Simulation summary

orthorhombic GaAlAg2Pd4 (Pmmm), superlattice period 2 + 2 by HSE06 => computed bandgap 0.0 eV